Calculated properties

Calculations on the reaction O-Mo(NMe2)3* → O-Mo(NMe2)(NMeCH2)* + HNMe2 (hydrogen transfer between ligands; following O-H* + Mo(NMe2)4 → O-Mo(NMe2)3* + HNMe2; the grafted Mo is bonded to one O of the surface) on alpha-cristobalite SiO2 (101) surface, single silanol coverage 4.9 /nm² (lateral cell area of 1.63 nm²) with HSE06-D3(BJ)//r2SCAN+rVV10 (remark: not checked against measurements) yield a reaction energy (to the separated products) of 1.36 eV, a reaction energy (to the adsorbed products, before desorption) of 0.60 eV and a desorption energy of the gaseous product of 0.76 eV.
With LAK with a full core hole on r2SCAN geometries, we obtain for an O atom (of a hydroxyl; neighbours Zn at 2.05 Å (which has 4 O), Ga at 2.06 Å (5 O), In at 2.59 Å (6 O); H at 0.976 Å; 0.98 Å from the defect) at interstitial H (charge +1; as a hydroxyl; nearest metals Ga at 2.4 Å, Zn at 2.5 Å, Zn at 2.6 Å, In at 2.9 Å and Zn at 2.9 Å) in a-InGaZnO4 cooled at a rate of 270 × 10¹² K/s (smeared by 1 eV, energy axis anchored to the peak position measured for ZnO) (remark: such values missed their lab check; a learned potential made the glass; includes a lasting rearrangement of the glass) an onset of the O K-edge absorption (where the cross-section reaches 0.25 Mb) of 533.67 eV, a centroid of the O K-edge absorption (over 528 to 548 eV) of 539.05 eV, a peak energy of the O K-edge absorption (1st of 2 peaks) of 536.1 eV and a peak energy of the O K-edge absorption (2nd of 2 peaks) of 542.9 eV.
Calculations on the gas-phase dissociation MoCl2I → MoClI + Cl with B2GP-PLYP-D3(BJ)//ωB97X-D3(BJ) (remark: not checked against measurements) yield a bond dissociation energy at 0 K of 3.97 eV.
With scalar-relativistic CCSD(T), we obtain for an isolated pair of neutral Mn and Te atoms (lowest electronic state found, classical scattering by the repulsive part of the potential, by centre-of-mass energy) (remark: not checked against measurements; less sure, as one determinant describes the pair poorly) a momentum-transfer cross section (at 100 eV) of 4.60 Å², a momentum-transfer cross section (at 300 eV) of 2.85 Å², a momentum-transfer cross section (at 1000 eV) of 1.49 Å² and a momentum-transfer cross section (at 3000 eV) of 0.784 Å².
Calculations on the complex formed by Al on the Ti site and N on the O site in anatase TiO2 (I41/amd) (most stable configuration of each charge state) with DD-r2SCAN (remark: not checked against measurements) yield a transition level above valence band (+4/+1) of 2.30 eV, a pressure coefficient of the transition level's height above the valence band (+4/+1) of -15 meV/GPa and a pressure coefficient of the transition level's depth below the conduction band (+4/+1) of 13 meV/GPa.
With r2SCAN-D4//ωB97X-D3(BJ), we obtain for the gas-phase dissociative electron attachment e⁻ + ZnEt(SiMe3) → ZnEt⁻ + SiMe3 (remark: not checked against measurements) a thermochemical threshold energy at 0 K of 1.96 eV.
Calculations on a C atom (in C2H5Al; bonded to 2 H, C and Al) of the adsorbed product of the step N-H* + N-AlEt2* → (N)2AlEt* + C2H6 (earlier: AlEt3 monomer binds at N-H and loses Et as C2H6) on AlN(10-10) with coadsorbed NH2 and H, one on each first-layer Al and N atom, respectively (coverage = 1.08/nm2) with PBEsol ΔSCF on r2SCAN+rVV10 geometries (remark: its lab check passed, but had no case like this; the product may have lower forms) yield a core-level C 1s binding energy (from the vacuum level of the adsorbate-free surface, calibrated to one measured line) of 288.01 eV.
With RPBE//rev-vdW-DF2, we obtain for the reaction Ru(C2H5)Cp(CO)2(g) → Ru(s) + 11/2 C(s) + CO2(g) + 5/2 CH4(g) (remark: this method missed its lab check, putting depositions too far uphill) an electronic reaction energy of -3.04 eV, a reaction free energy with each gas at 1 bar (200 °C) of -4.40 eV, a reaction free energy with each gas at 1 bar (300 °C) of -4.66 eV and a reaction free energy with each gas at 1 bar (400 °C) of -4.90 eV.
With r2SCAN+rVV10//rev-vdW-DF2, we obtain for SiI2 on Mo(111) (remark: the same calculation in rev-vdW-DF2 missed its lab check on binding energies) a harmonic free energy of adsorption at 10 Pa (200 °C) of -3.21 eV, a harmonic free energy of adsorption at 10 Pa (300 °C) of -2.94 eV and a harmonic free energy of adsorption at 10 Pa (400 °C) of -2.68 eV.
With LAK + Boltzmann transport with a constant mean free path, we obtain for δ′-Al3Li (Pm-3m) (structure optimized with r2SCAN) (remark: the same calculation in r2SCAN missed its lab check; the mean Hall coefficient's sign depends on the scattering that is assumed) an ordinary weak-field Hall coefficient at 295 K (negative if electron-like) of -0.113 ×10⁻¹⁰ m³/C.
With transition-state theory on r2SCAN+rVV10 (no better than guessing on published processes), we obtain for the initial uptake of MoCl5 after the inhibitor acetic acid (100 Pa; a layer with a one-molecule gap in each cell wherever it stays) on clean Ru(0001) vs. amorphous SiO2 with 4.1 OH/nm² (gas-phase precursor at a pressure of 10 Pa) (remark: this method missed its lab check on sticking probabilities; first steps on ideal surfaces, not a film's selectivity; one patch of a glass that a learned potential made; the slab has a lower form; this approach missed its lab check on selectivity; uptake on Ru(0001) is rough) a log10 of the uptake rate on Ru(0001) over that on SiO2 (250 °C) of 6.4.
Calculations on a Ga atom (bonded to 6 O; 3.75 Å from the defect) at an O vacancy holding one H (charge +1; as H on metal; the missing O was bonded to 3 In and 1 Ga; nearest metals Ga at 1.8 Å, In at 2.3 Å, In at 2.4 Å, Ga at 3.2 Å and In at 3.3 Å) in amorphous In-Ga oxide (In:Ga = 1:1) with LAK on r2SCAN geometries (remark: such values missed their lab check; a learned potential made the glass) yield a quadrupole coupling C_Q of ⁷¹Ga of -15.5 MHz.
Calculations on the reaction SiMe2(nBu)(NMe2) → C8H20NSi* + H* (by C-H scission, on the surface's metal atoms; SiMe2(nBu)(NMe2) = butyl(dimethylamino)dimethylsilane) on pristine (100) surface of TiN (slab cell with a surface area of 1.16 nm²) with RPBE//r2SCAN+rVV10 (remark: r2SCAN+rVV10 missed its lab check on barriers; crowded by its periodic images) yield an activation barrier (from the adsorbed state) of 1.76 eV and a transition-state energy (relative to the separated reactants) of 2.69 eV.
Calculations on antipolar o-ZrO2 (Pbca) with 6.25% Ca cation substitution compensated by 3.12% vacancies on the O sublattice (relaxed lattice parameters and positions (zero stress), one Zr30Ca2O62 SQS, no configurational averaging) with HSE06 on r2SCAN+rVV10 geometries (remark: not checked against measurements) yield a theoretical band gap (counting any defect levels) of 5.12 eV.
Calculations on the etch step (*O)2(*SiH)SiF + HF(g) + H2O(g) → (*O)(*SiH)SiF2 + *OH + H2O(g) (HF breaking the Si-O back bond, with H2O as the proton's relay; O inserted in two of its back bonds) on Si(100)(2×1) with two H atoms per dimer (one on each Si) (1.18 nm² slab model) with transition-state theory on rev-vdW-DF2//r2SCAN+rVV10 (remark: r2SCAN+rVV10 missed its lab check on barriers) yield a log10 of the rate constant of crossing the barrier in s⁻¹ (from the adsorbed state, 25 °C) of 0.5, a log10 of the rate constant of crossing the barrier in s⁻¹ (from the adsorbed state, 250 °C) of 5.2 and a log10 of the rate constant of crossing the barrier in s⁻¹ (from the adsorbed state, 600 °C) of 7.6.
Calculations on a zero-bias junction of w-GaN(0001) with C-terminated TiC(111) on both sides (thickness 8 cation planes, NaCl-type TiC strained to the film, monodomain) with PBEsol on r2SCAN+rVV10 geometries (remark: the same calculation in r2SCAN+rVV10 missed its lab check; an interface reacted; a band edge is near the Fermi level in r2SCAN+rVV10, so carriers may spill into the film; includes any change in the interface's bonding) yield a change in the electron barrier on polarization switching (pointing away from the electrode minus toward it) of -1.51 eV.
Calculations on one Ir adatom on strained Cu(110) (εxx = εyy = +3%) with RPBE (remark: the same calculation in r2SCAN+rVV10 missed its lab check on metal adatoms; the adatom is metastable, as it's lower once it enters or rearranges the surface) yield an adsorption energy from the free atom (negative if bound) of -4.788 eV.
Calculations on the reaction Ru(cymene)(chd)* → Ru(cyclo[C(CH(CH3)2)CHCHC(CH2)CHCH])(chd)* + H* on Ru(0001) precovered with 5.7 NH per nm² (1.59 nm² cell, chd: 1,3-cyclohexadiene, cymene: p-cymene) with harmonic transition-state theory on optB88-vdW//rev-vdW-DF2 (remark: the same calculation in rev-vdW-DF2 missed its lab check on clean surfaces' barriers; any barrier to entering the layer is left out; may be too fast, as any rise to the separated fragments isn't counted) yield a log10 of the reaction probability per collision from the gas (300 °C, if the layer doesn't block it) of -1.2.
With rev-vdW-DF2, we obtain for solid Hf(C13H14)(OMe)(Me) (C13H14 has SMILES CC(C)(c1ccc[cH-]1)c1ccc[cH-]1) (molecular solid, space group: P21/c, formula units per primitive cell: 4, packing: hypothetical, from the Zr analog) a mean Hf-O bond length of 1.929 Å, a mean Hf-C bond length of 2.490 Å, a shortest intermolecular H-H contact of 2.05 Å, a shortest intermolecular C-H contact of 2.70 Å and a shortest intermolecular O-H contact of 2.51 Å.
With r2SCAN+rVV10, we obtain for one Kr atom on free-standing monolayer h-BN with a triangular nine-atom hole (six B and three N) whose 9 rim atoms each carry one H (physisorbed) a theoretical gap between the filled and empty levels at Γ (in a periodic sheet of 96 atoms) of 4.79 eV.
Calculations on a substitutional chlorine impurity (Cl_O) in amorphous In-Ga-Zn-O of composition In:Ga:Zn = 4:2:3 (where the removed O had bonds to Ga (1.82 Å), Zn (1.97 and 2.02 Å) and In (2.26 Å)) with HSE (remark: a learned potential made the glass; not checked against measurements; one site in one model; includes a lasting rearrangement of the glass) yield a reaction energy of filling the O vacancy (negative if favourable) (from ½Cl2, charge 0 when empty and +1 when filled, Fermi level at the conduction band minimum) of -1.72 eV and a reaction energy of filling the O vacancy (negative if favourable) (from ½Cl2, charge +2 when empty and +1 when filled, Fermi level at the conduction band minimum) of -1.24 eV.
Calculations on Ge on Ga's site next to interstitial N in wurtzite GaN (P63mc) (charge 0, atom: N with 1 N at 1.43 Å and 2 Ga at 1.84 Å, part of the defect) with PBEsol ΔSCF on r2SCAN geometries (remark: such values missed their lab check) yield a core-level N 1s binding-energy shift (relative to the perfect crystal) of -0.44 eV.
With transition-state theory on rev-vdW-DF2//r2SCAN+rVV10, we obtain for the reaction [C4H9O3P]H* + Hf(NMe2)4 → [C4H9O3P]Hf(NMe2)3* + HNMe2 (Hf(NMe2)4 = tetrakis(dimethylamido)hafnium) at a full inhibitor layer of butylphosphonic acid (bound by BuPO3H2 + OH* → PC4H10O3* + H2O; 5.6 per nm²) on Cu2O(100) surface bearing 5.6 bridging OH groups per nm², representing the native oxide of copper (at a gas pressure of 10 Pa, in a 1.43 nm² simulation cell) (remark: not checked against measurements; from a constrained structure, not a true saddle; the final products' energy is unknown; with estimated vibrations) a log10 of the net rate per site in s⁻¹, ignoring competing reactions (150 °C) of -68.3, a log10 of the net rate per site in s⁻¹, ignoring competing reactions (250 °C) of -56.3 and a log10 of the net rate per site in s⁻¹, ignoring competing reactions (350 °C) of -48.1.
Calculations on the reaction O-H* + AlCl3 → O-AlCl2* + HCl (first ligand exchange) on hydroxylated α-Al2O3(0001), with 15.3 bridging OH per nm² (1.37 nm² cell) with transition-state theory on rev-vdW-DF2//r2SCAN+rVV10 (remark: r2SCAN+rVV10 missed its lab check on barriers; the products lie above the transition state) yield a log10 of the rate constant of crossing the barrier in s⁻¹ (from the adsorbed state, 100 °C) of 0.9, a log10 of the rate constant of crossing the barrier in s⁻¹ (from the adsorbed state, 200 °C) of 3.5, a log10 of the rate constant of crossing the barrier in s⁻¹ (from the adsorbed state, 300 °C) of 5.2 and a log10 of the rate constant of crossing the barrier in s⁻¹ (from the adsorbed state, 400 °C) of 6.4.
With transition-state theory on ωB97M-V//r2SCAN+rVV10, we obtain for the reaction AcOH → OAc* + H* (by O-H scission; AcOH = acetic acid) on hydroxylated monoclinic ZrO2(-111) facet bearing 4.5 bridging OH groups per square nanometer (at a gas pressure of 10 Pa, in a 1.33 nm² simulation cell) (remark: r2SCAN+rVV10 missed its lab check on sticking probabilities; includes a rearrangement of the surface; no saddle was found; the product can fall back, so it assumes a further step that takes 1 s; with estimated vibrations) a log10 of the net rate per site in s⁻¹, ignoring competing reactions (150 °C) of 4.4, a log10 of the net rate per site in s⁻¹, ignoring competing reactions (250 °C) of 1.8, a log10 of the net rate per site in s⁻¹, ignoring competing reactions (350 °C) of -0.5 and a log10 of the net rate per site in s⁻¹, ignoring competing reactions (450 °C) of -2.1.
With r2SCAN with HSE06 band edges, we obtain for H on N's site in BN (F-43m) a highest stable charge of 2 e and a lowest stable charge of -2 e.
Calculations on a suspended (111)-oriented film, 1.11 nm in thickness, of Ir (Fm-3m) (5 monolayers) with PBEsol + non-self-consistent spin-orbit coupling on rescaled r2SCAN geometries yield a density of states at the Fermi level of 1.19 states/(eV atom).
With r2SCAN+rVV10//rev-vdW-DF2, we obtain for the reaction AlCl2* + CuCl* → AlCl3* + Cu* on Al-terminated θ-CuAl2(001) (remark: the same calculation in rev-vdW-DF2 missed its lab check) an activation barrier from the separately adsorbed reactants of 0.36 eV.
Calculations on CCCCC(ads) → CCCC(ads) + C(ads) on Al-terminated RuAl(100) with harmonic transition-state theory on optB88-vdW//rev-vdW-DF2 (remark: the same calculation in rev-vdW-DF2 missed its lab check on barriers; a much lower path may exist) yield a log10 of the forward rate constant in s⁻¹ (200 °C) of -7.8, a log10 of the forward rate constant in s⁻¹ (300 °C) of -4.1, a log10 of the forward rate constant in s⁻¹ (400 °C) of -1.4 and a log10 of the backward rate constant in s⁻¹ (300 °C, per site at unit coverages) of 4.9.
With binary-encounter-Bethe (BEB) theory on Hartree-Fock orbitals with an ωB97M-V threshold, we obtain for gaseous ZnMe(NHtBu) (name: (tert-butylamido)(methyl)zinc) (remark: not checked against measurements) a total electron-impact ionization cross section at 50 eV of 17.5 Å², a total electron-impact ionization cross section at 70 eV of 18.7 Å², a total electron-impact ionization cross section at 100 eV of 18.4 Å², a total electron-impact ionization cross section at 200 eV of 15.0 Å², a total electron-impact ionization cross section at 500 eV of 9.12 Å² and a total electron-impact ionization cross section at 1000 eV of 5.65 Å².
Calculations on SiH2I2(ads) → SiH2I(ads) + I(ads) on Si-terminated NbSi2(10-12) with harmonic transition-state theory on r2SCAN+rVV10//rev-vdW-DF2 (remark: the same calculation in rev-vdW-DF2 missed its lab check on barriers; a bond is so stretched that an adsorbate may be little more than its pieces; it probably has a faster way to split) yield a log10 of the backward rate constant in s⁻¹ (300 °C, per site at unit coverages) of 5.2.
Calculations on YAlSi (Cmcm) (r2SCAN cell and atomic positions, with b > c > a) with r2SCAN + spin-orbit coupling yield a ballistic conductance per area (across the (111) plane) of 0.435 ×10¹⁵ S/m².